Simulation summary

| compound | space group | system | functional | N(E) within ~0.4 eV of EF [states/eV per atom] | spin polarisation of the electronic states near the Fermi level [%] | total magnetic moment per cell [μ_B] | maximum atom-resolved spin moment [μ_B] |
|---|---|---|---|---|---|---|---|
| NbWV2O8 | Cmm2 | neutral W-on-vanadium antisite (site 1 of 2), 24-atom simulation cell | PBE | 0.387 | 8.59 | 4.09 | 1.543 |